Computed values

- Zn2PdIrS5 (space group #63): r²SCAN+rVV10 enthalpy of formation -0.32 eV/atom
- Cu5AgP2 (space group #129): r²SCAN+rVV10 enthalpy of formation -0.07 eV/atom
- InVTe3 (space group #15): r²SCAN+rVV10 enthalpy of formation -0.37 eV/atom
- Y4Sc4Rh9B10 (space group #191), ISPIN = 1: r²SCAN enthalpy of formation -0.83 eV/atom